crystal & space group & system & functional & transition level ε(+/−) measured from the VBM [eV] & transition level ε(+/−) measured down from the CBM [eV] \\
\hline
Tl₂GeSe₃ & P1̄, No. 2 & Sb dopant on a Ge site (Sb(Ge)) & HSE06 & 0.73 & 0.87 \\